Relaxed structures from a DFT study of Be on Si's site at the Frank partial of interstitial type in Si (Fd-3m)

They can include metastable forms and reference structures, such as a clean host or a free molecule. Learned potentials proposed many of the starting structures, and made any amorphous part.

The defect in the dipole's cell (BeSi623, charge -2), relaxed in r2SCAN:
624
Lattice="20.0514 -20.3168 -0.0005 20.2121 20.3168 -0.0013 0 0 15.3992" pbc="T T T"
Si 25.349 -12.394 0.019
Si 18.641 -9.753 0.018
Si 14.106 -9.145 0.005
Si 20.894 -9.006 0.037
Si 14.138 -6.754 0.042
Si 25.575 6.776 0.033
Si 18.81 9.021 0.036
Si 25.6 9.169 -0.002
Si 21.061 9.768 0.014
Si 14.34 12.398 0.021
Si 25.37 -10.051 0.054
Si 27.655 -9.523 0.095
Si 27.656 -7.141 0.106
Si 20.932 -6.653 0.073
Si 29.915 -6.554 0.112
Si 23.215 -5.965 0.09
Si 16.372 -5.886 0.065
Si 29.957 -4.157 0.143
Si 23.277 -3.587 0.122
Si 16.395 -3.507 0.114
Si 25.576 -2.883 0.14
Si 11.81 -2.801 0.119
Si 18.673 -2.733 0.121
Si 21.054 2.747 0.117
Si 27.938 2.842 0.104
Si 23.331 3.524 0.103
Si 16.46 3.607 0.133
Si 23.343 5.905 0.058
Si 16.503 5.982 0.095
Si 9.776 6.561 0.128
Si 18.784 6.669 0.072
Si 12.041 7.143 0.114
Si 12.04 9.524 0.096
Si 14.326 10.055 0.056
Si 25.673 -0.465 0.214
Si 18.732 -0.362 0.184
Si 21.012 0.375 0.178
Si 14.172 2.899 0.164
Si 9.755 4.164 0.175
Si 14.184 0.481 0.278
Si 11.923 -0.289 0.427
Si 28 0.341 0.357
Si 31.408 1.369 1.402
Si 8.296 -1.337 1.477
Si 6.008 -1.136 1.603
Si 33.712 -1.124 1.676
Si 5.943 1.125 1.658
Si 33.674 1.145 1.673
Si 3.831 1.953 1.745
Si 37.773 1.98 1.736
Si 22.075 18.349 1.738
Si 19.714 -19.146 1.756
Si 17.537 -15.993 1.842
Si 6.401 -4.769 1.841
Si 8.518 -3.632 1.842
Si 35.824 -1.945 1.761
Si 31.202 3.647 1.842
Si 22.137 16.006 1.838
Si 19.924 19.158 1.76
Si 24.107 -16.063 1.873
Si 19.735 -15.204 1.86
Si 26.436 -13.253 1.943
Si 13.065 -13.191 1.871
Si 19.739 -12.871 1.9
Si 15.247 -12.217 1.893
Si 21.977 -12.145 1.92
Si 15.263 -9.859 1.926
Si 10.806 -9.56 1.891
Si 17.494 -9.01 1.946
Si 10.871 -7.187 1.887
Si 33.339 -4.745 1.91
Si 35.631 -4.248 1.879
Si 6.354 4.738 1.9
Si 33.293 4.802 1.85
Si 28.839 7.214 1.88
Si 22.211 9.028 1.941
Si 28.899 9.587 1.888
Si 24.442 9.881 1.92
Si 17.713 12.155 1.919
Si 24.451 12.241 1.886
Si 19.949 12.882 1.898
Si 26.635 13.22 1.865
Si 19.941 15.214 1.857
Si 28.74 -10.441 2.024
Si 22.006 -9.808 1.959
Si 24.284 -9.182 1.98
Si 31.002 -7.49 2.025
Si 24.315 -6.817 2.013
Si 17.522 -6.647 1.985
Si 26.596 -6.2 2.035
Si 12.982 -6.013 1.97
Si 19.787 -5.877 2
Si 12.981 -3.582 2.034
Si 19.831 -3.513 2.038
Si 22.124 -2.788 2.049
Si 15.239 -2.725 2.046
Si 24.496 2.741 2.028
Si 19.897 3.529 2.037
Si 26.745 3.601 2.015
Si 19.928 5.893 1.999
Si 26.733 6.035 1.96
Si 13.111 6.208 2.042
Si 22.191 6.664 1.978
Si 15.393 6.827 2.017
Si 8.691 7.496 2.038
Si 15.416 9.19 1.982
Si 17.693 9.818 1.958
Si 10.955 10.447 2.022
Si 13.258 13.25 1.951
Si 26.651 -3.792 2.064
Si 28.93 -3.146 2.108
Si 22.187 -0.414 2.089
Si 24.479 0.344 2.114
Si 17.587 0.426 2.114
Si 17.608 2.802 2.059
Si 10.792 3.157 2.135
Si 13.073 3.802 2.079
Si 15.319 -0.332 2.173
Si 28.881 -0.707 2.407
Si 10.876 0.72 2.429
Si 8.819 -0.064 3.34
Si 30.912 0.11 3.306
Si 5.029 -1.928 3.551
Si 32.552 -1.575 3.621
Si 7.138 1.596 3.582
Si 34.661 1.948 3.595
Si 20.736 -18.344 3.687
Si 2.871 -1.161 3.655
Si 36.831 -1.142 3.681
Si 2.825 1.154 3.669
Si 36.807 1.173 3.674
Si 18.918 18.355 3.695
Si 20.814 -16.001 3.781
Si 23.034 -15.265 3.801
Si 16.452 -15.22 3.778
Si 23.068 -12.951 3.842
Si 16.415 -12.896 3.814
Si 18.63 -12.094 3.83
Si 11.95 -10.219 3.819
Si 9.721 -6.535 3.803
Si 5.194 -4.218 3.757
Si 9.743 -4.147 3.791
Si 32.258 -3.866 3.824
Si 7.438 3.88 3.822
Si 29.966 4.174 3.775
Si 34.497 4.241 3.765
Si 29.984 6.562 3.799
Si 32.107 7.735 3.799
Si 25.597 9.171 3.848
Si 27.752 10.246 3.813
Si 21.065 12.11 3.826
Si 27.805 12.61 3.796
Si 23.28 12.916 3.807
Si 16.622 12.956 3.844
Si 23.237 15.239 3.768
Si 16.651 15.271 3.805
Si 18.866 16.011 3.781
Si 25.35 -12.394 3.869
Si 25.37 -10.05 3.904
Si 18.641 -9.753 3.869
Si 27.657 -9.521 3.945
Si 14.107 -9.148 3.855
Si 20.892 -9.008 3.887
Si 14.137 -6.756 3.892
Si 20.925 -6.656 3.923
Si 23.206 -5.971 3.94
Si 16.372 -5.888 3.914
Si 23.331 3.522 3.947
Si 23.342 5.903 3.905
Si 16.504 5.981 3.944
Si 18.784 6.669 3.922
Si 25.574 6.777 3.881
Si 18.81 9.02 3.885
Si 12.04 9.525 3.944
Si 21.061 9.768 3.864
Si 14.328 10.051 3.908
Si 14.343 12.393 3.873
Si 27.66 -7.139 3.957
Si 29.924 -6.556 3.967
Si 29.946 -4.16 4.006
Si 23.259 -3.595 3.975
Si 16.395 -3.508 3.962
Si 25.546 -2.887 3.995
Si 11.81 -2.803 3.969
Si 18.675 -2.733 3.966
Si 18.74 -0.361 4.023
Si 21.024 0.375 4.01
Si 21.053 2.747 3.963
Si 27.906 2.822 3.954
Si 14.172 2.898 4.013
Si 16.46 3.606 3.982
Si 9.754 4.164 4.025
Si 9.775 6.56 3.978
Si 12.041 7.143 3.964
Si 25.547 -0.465 4.1
Si 14.184 0.479 4.125
Si 27.802 0.306 4.236
Si 11.922 -0.291 4.275
Si 8.291 -1.337 5.328
Si 31.395 1.358 5.311
Si 6.001 -1.136 5.457
Si 5.932 1.125 5.514
Si 33.678 1.157 5.494
Si 19.738 -19.146 5.62
Si 35.843 -1.943 5.614
Si 33.737 -1.106 5.556
Si 3.817 1.952 5.603
Si 37.807 1.984 5.608
Si 22.079 18.348 5.593
Si 19.931 19.158 5.617
Si 24.104 -16.065 5.724
Si 17.545 -15.99 5.699
Si 19.741 -15.202 5.713
Si 13.061 -13.196 5.723
Si 15.246 -12.221 5.743
Si 10.805 -9.564 5.744
Si 10.869 -7.189 5.739
Si 6.4 -4.769 5.692
Si 33.335 -4.732 5.749
Si 35.63 -4.245 5.726
Si 8.517 -3.632 5.693
Si 31.179 3.653 5.683
Si 6.352 4.737 5.75
Si 33.291 4.794 5.697
Si 28.833 7.214 5.734
Si 28.894 9.587 5.739
Si 24.45 12.242 5.737
Si 19.951 12.881 5.749
Si 26.635 13.221 5.717
Si 19.945 15.214 5.71
Si 22.14 16.005 5.69
Si 26.435 -13.254 5.793
Si 19.741 -12.87 5.752
Si 21.978 -12.145 5.771
Si 15.261 -9.862 5.778
Si 22.005 -9.809 5.809
Si 24.282 -9.184 5.831
Si 17.492 -9.012 5.797
Si 17.518 -6.649 5.836
Si 12.982 -6.016 5.821
Si 19.928 5.892 5.848
Si 26.724 6.035 5.812
Si 22.191 6.664 5.828
Si 22.211 9.028 5.792
Si 15.418 9.187 5.833
Si 17.695 9.817 5.809
Si 24.441 9.882 5.771
Si 17.715 12.153 5.771
Si 13.257 13.258 5.795
Si 28.74 -10.443 5.874
Si 31.005 -7.495 5.878
Si 24.31 -6.821 5.863
Si 26.591 -6.204 5.884
Si 19.782 -5.88 5.851
Si 26.632 -3.797 5.914
Si 12.981 -3.583 5.884
Si 19.822 -3.516 5.889
Si 22.11 -2.789 5.902
Si 15.239 -2.726 5.895
Si 24.476 2.742 5.883
Si 17.608 2.801 5.908
Si 19.896 3.527 5.885
Si 26.731 3.601 5.867
Si 13.074 3.801 5.928
Si 13.111 6.208 5.891
Si 15.394 6.825 5.867
Si 8.69 7.495 5.887
Si 10.957 10.443 5.873
Si 28.909 -3.151 5.962
Si 22.139 -0.413 5.954
Si 15.321 -0.334 6.02
Si 24.401 0.346 5.994
Si 17.591 0.425 5.958
Si 10.793 3.156 5.984
Si 28.822 -0.712 6.24
Si 10.879 0.719 6.277
Si 8.824 -0.064 7.187
Si 30.86 0.082 7.167
Si 5.023 -1.928 7.406
Si 7.144 1.596 7.428
Si 34.639 1.95 7.446
Si 32.528 -1.581 7.468
Si 2.864 -1.161 7.514
Si 36.832 -1.14 7.542
Si 2.815 1.153 7.535
Si 36.79 1.175 7.521
Si 20.722 -18.346 7.565
Si 20.813 -16.003 7.637
Si 16.447 -15.222 7.629
Si 5.194 -4.218 7.609
Si 9.744 -4.147 7.641
Si 29.952 4.171 7.629
Si 34.489 4.242 7.619
Si 27.806 12.61 7.647
Si 23.236 15.24 7.622
Si 18.865 16.012 7.631
Si 18.918 18.356 7.55
Si 23.033 -15.267 7.653
Si 23.067 -12.952 7.694
Si 16.411 -12.899 7.666
Si 25.349 -12.396 7.719
Si 18.627 -12.097 7.681
Si 11.95 -10.222 7.672
Si 18.638 -9.755 7.719
Si 14.105 -9.15 7.707
Si 20.889 -9.011 7.737
Si 14.136 -6.758 7.744
Si 9.721 -6.534 7.655
Si 32.252 -3.873 7.669
Si 7.439 3.881 7.671
Si 29.98 6.559 7.65
Si 25.571 6.779 7.734
Si 32.104 7.731 7.651
Si 18.81 9.02 7.737
Si 25.597 9.171 7.699
Si 21.061 9.767 7.715
Si 27.752 10.247 7.667
Si 21.064 12.11 7.678
Si 14.343 12.397 7.719
Si 23.28 12.916 7.66
Si 16.622 12.958 7.693
Si 16.649 15.272 7.653
Si 25.369 -10.052 7.754
Si 27.655 -9.524 7.795
Si 27.656 -7.142 7.806
Si 20.921 -6.66 7.774
Si 29.921 -6.561 7.816
Si 23.201 -5.975 7.79
Si 16.37 -5.889 7.765
Si 23.248 -3.599 7.825
Si 16.392 -3.51 7.814
Si 25.533 -2.893 7.847
Si 11.812 -2.802 7.819
Si 18.669 -2.735 7.82
Si 21.044 2.748 7.816
Si 27.892 2.819 7.803
Si 23.319 3.526 7.801
Si 16.462 3.605 7.832
Si 23.338 5.906 7.758
Si 16.504 5.98 7.794
Si 9.776 6.56 7.827
Si 18.785 6.668 7.772
Si 12.042 7.141 7.813
Si 12.042 9.522 7.794
Si 14.328 10.054 7.755
Si 29.939 -4.165 7.854
Si 25.519 -0.472 7.948
Si 18.721 -0.364 7.881
Si 20.994 0.376 7.873
Si 14.173 2.898 7.862
Si 9.755 4.163 7.874
Si 14.188 0.48 7.975
Si 11.926 -0.29 8.124
Si 27.772 0.299 8.085
Si 8.298 -1.337 9.175
Si 31.368 1.359 9.154
Si 6.01 -1.136 9.304
Si 33.649 1.155 9.344
Si 33.711 -1.107 9.412
Si 5.946 1.125 9.361
Si 3.834 1.953 9.45
Si 19.686 -19.146 9.488
Si 6.402 -4.769 9.542
Si 8.519 -3.632 9.543
Si 35.822 -1.941 9.465
Si 37.735 1.975 9.49
Si 31.167 3.654 9.535
Si 22.135 16.006 9.541
Si 22.064 18.35 9.451
Si 19.91 19.158 9.482
Si 24.108 -16.063 9.575
Si 17.531 -15.996 9.553
Si 19.732 -15.208 9.565
Si 26.437 -13.253 9.643
Si 13.057 -13.2 9.576
Si 19.735 -12.874 9.604
Si 15.241 -12.224 9.594
Si 21.973 -12.149 9.622
Si 15.258 -9.864 9.63
Si 10.806 -9.559 9.596
Si 17.49 -9.014 9.648
Si 10.874 -7.187 9.589
Si 33.335 -4.736 9.595
Si 35.628 -4.245 9.574
Si 6.354 4.738 9.6
Si 33.283 4.788 9.553
Si 28.832 7.213 9.586
Si 22.211 9.027 9.643
Si 28.902 9.587 9.589
Si 24.442 9.881 9.623
Si 17.712 12.156 9.623
Si 24.451 12.24 9.587
Si 19.948 12.883 9.6
Si 26.635 13.22 9.568
Si 13.257 13.255 9.642
Si 19.939 15.216 9.562
Si 28.74 -10.443 9.723
Si 22.002 -9.813 9.659
Si 24.279 -9.188 9.68
Si 31.005 -7.499 9.725
Si 24.306 -6.825 9.712
Si 17.517 -6.651 9.687
Si 26.587 -6.209 9.734
Si 12.983 -6.011 9.673
Si 19.78 -5.882 9.703
Si 12.983 -3.581 9.735
Si 19.82 -3.518 9.742
Si 15.24 -2.723 9.747
Si 24.469 2.739 9.732
Si 19.896 3.528 9.74
Si 26.718 3.603 9.714
Si 19.928 5.892 9.701
Si 26.725 6.033 9.661
Si 13.112 6.208 9.742
Si 22.191 6.664 9.681
Si 15.394 6.826 9.716
Si 8.691 7.495 9.737
Si 15.417 9.189 9.682
Si 17.693 9.819 9.659
Si 10.957 10.44 9.721
Si 26.626 -3.804 9.761
Si 28.901 -3.16 9.808
Si 22.108 -2.792 9.756
Si 22.129 -0.417 9.805
Si 24.389 0.345 9.845
Si 17.587 0.426 9.818
Si 17.608 2.801 9.761
Si 10.793 3.156 9.834
Si 13.074 3.801 9.778
Si 15.32 -0.331 9.875
Si 28.805 -0.721 10.069
Si 10.882 0.72 10.127
Si 8.827 -0.066 11.038
Si 30.83 0.075 11.001
Si 5.032 -1.929 11.251
Si 32.505 -1.584 11.333
Si 7.149 1.596 11.279
Si 20.738 -18.345 11.396
Si 2.876 -1.161 11.357
Si 36.779 -1.145 11.414
Si 2.827 1.153 11.372
Si 36.686 1.17 11.407
Si 34.492 1.911 11.371
Si 18.879 18.36 11.411
Si 20.815 -16.002 11.484
Si 23.034 -15.265 11.502
Si 16.428 -15.237 11.482
Si 23.068 -12.951 11.543
Si 16.4 -12.91 11.518
Si 18.619 -12.103 11.532
Si 11.952 -10.22 11.521
Si 9.722 -6.533 11.503
Si 5.195 -4.219 11.458
Si 9.747 -4.147 11.49
Si 32.254 -3.88 11.513
Si 7.441 3.881 11.521
Si 29.937 4.178 11.476
Si 34.466 4.216 11.479
Si 29.982 6.558 11.501
Si 32.099 7.736 11.501
Si 25.602 9.168 11.549
Si 27.754 10.246 11.514
Si 21.064 12.11 11.527
Si 27.81 12.608 11.495
Si 23.28 12.916 11.508
Si 16.617 12.962 11.545
Si 23.237 15.239 11.469
Si 16.641 15.277 11.508
Si 18.856 16.014 11.483
Si 25.349 -12.395 11.569
Si 25.37 -10.051 11.603
Si 18.636 -9.759 11.57
Si 27.655 -9.524 11.645
Si 14.104 -9.146 11.557
Si 20.888 -9.013 11.587
Si 14.138 -6.755 11.594
Si 20.922 -6.661 11.624
Si 23.203 -5.975 11.641
Si 16.371 -5.887 11.616
Si 27.887 2.825 11.642
Si 23.342 5.903 11.609
Si 16.504 5.982 11.645
Si 18.784 6.669 11.623
Si 25.573 6.775 11.585
Si 18.81 9.02 11.586
Si 12.041 9.523 11.645
Si 21.06 9.768 11.565
Si 14.326 10.054 11.604
Si 14.339 12.397 11.571
Si 27.659 -7.143 11.655
Si 29.923 -6.568 11.662
Si 29.946 -4.175 11.692
Si 23.255 -3.6 11.677
Si 16.394 -3.508 11.665
Si 25.542 -2.892 11.698
Si 11.811 -2.8 11.67
Si 18.672 -2.733 11.672
Si 18.73 -0.362 11.737
Si 21.009 0.375 11.733
Si 21.05 2.747 11.669
Si 14.173 2.9 11.713
Si 23.327 3.523 11.657
Si 16.461 3.607 11.684
Si 9.756 4.164 11.724
Si 9.776 6.56 11.677
Si 12.042 7.142 11.663
Si 25.517 -0.474 11.791
Si 14.186 0.481 11.827
Si 27.758 0.321 11.907
Si 11.925 -0.289 11.975
Si 8.298 -1.338 13.026
Si 31.062 1.247 13.091
Si 6.01 -1.136 13.153
Si 5.945 1.125 13.209
Si 19.714 -19.148 13.311
Si 35.743 -1.927 13.336
Si 33.593 -1.141 13.344
Si 33.421 1.114 13.279
Si 3.832 1.953 13.296
Si 37.773 1.976 13.299
Si 22.077 18.347 13.289
Si 19.927 19.157 13.314
Si 24.108 -16.063 13.423
Si 17.537 -15.996 13.397
Si 19.735 -15.204 13.412
Si 13.049 -13.209 13.423
Si 15.233 -12.226 13.443
Si 10.804 -9.558 13.442
Si 10.874 -7.186 13.437
Si 6.403 -4.77 13.391
Si 35.615 -4.239 13.428
Si 8.52 -3.632 13.392
Si 31.133 3.598 13.373
Si 6.354 4.738 13.449
Si 33.254 4.773 13.399
Si 28.833 7.214 13.432
Si 28.901 9.586 13.437
Si 24.452 12.24 13.436
Si 19.948 12.883 13.448
Si 26.637 13.219 13.415
Si 19.939 15.215 13.409
Si 22.136 16.004 13.389
Si 26.436 -13.254 13.493
Si 19.738 -12.871 13.451
Si 21.977 -12.143 13.47
Si 15.259 -9.864 13.477
Si 22.008 -9.806 13.508
Si 24.287 -9.177 13.53
Si 17.49 -9.012 13.497
Si 17.52 -6.649 13.536
Si 12.982 -6.01 13.521
Si 33.326 -4.737 13.453
Si 26.729 6.03 13.511
Si 22.192 6.664 13.53
Si 22.212 9.027 13.492
Si 15.416 9.19 13.532
Si 17.693 9.818 13.508
Si 24.443 9.88 13.47
Si 17.712 12.154 13.47
Si 13.252 13.256 13.494
Si 28.739 -10.444 13.574
Si 31.001 -7.498 13.579
Si 24.323 -6.81 13.561
Si 26.609 -6.189 13.582
Si 19.784 -5.879 13.552
Si 26.675 -3.771 13.606
Si 12.983 -3.58 13.584
Si 19.826 -3.516 13.592
Si 28.97 -3.109 13.632
Si 22.116 -2.79 13.606
Si 15.239 -2.723 13.597
Si 24.489 2.739 13.587
Si 17.608 2.802 13.611
Si 19.896 3.529 13.59
Si 26.74 3.601 13.572
Si 13.073 3.802 13.629
Si 19.929 5.892 13.55
Si 13.111 6.209 13.592
Si 15.393 6.827 13.566
Si 8.69 7.495 13.587
Si 10.955 10.441 13.573
Si 22.16 -0.416 13.665
Si 15.319 -0.331 13.724
Si 24.436 0.344 13.711
Si 17.587 0.427 13.668
Si 10.793 3.157 13.684
Si 29.008 -0.62 13.783
Si 10.88 0.72 13.977
Si 8.826 -0.066 14.887
Si 5.03 -1.929 15.1
Be 30.821 0.084 15.052
Si 7.147 1.596 15.128
Si 34.577 1.931 15.131
Si 20.737 -18.345 15.238
Si 2.873 -1.161 15.204
Si 36.815 -1.146 15.23
Si 2.826 1.153 15.219
Si 36.747 1.169 15.201
Si 18.906 18.356 15.238
Si 20.815 -16.002 15.331
Si 16.434 -15.228 15.323
Si 5.195 -4.219 15.306
Si 9.746 -4.147 15.34
Si 32.332 -1.575 15.26
Si 29.978 4.19 15.339
Si 34.473 4.228 15.31
Si 29.991 6.567 15.344
Si 32.105 7.741 15.349
Si 27.808 12.609 15.344
Si 23.237 15.239 15.318
Si 18.859 16.012 15.329
Si 23.034 -15.265 15.35
Si 23.068 -12.951 15.392
Si 16.407 -12.903 15.361
Si 18.624 -12.097 15.379
Si 11.953 -10.216 15.366
Si 9.721 -6.534 15.351
Si 32.272 -3.882 15.389
Si 7.44 3.881 15.37
Si 27.754 10.245 15.362
Si 21.064 12.11 15.376
Si 23.28 12.915 15.357
Si 16.619 12.959 15.391
Si 16.642 15.274 15.351
